DFT results

r2SCAN+rVV10 gives Sn₂BaI₆ (R3̄m) a net magnetic moment μ of 0.00 μB/atom.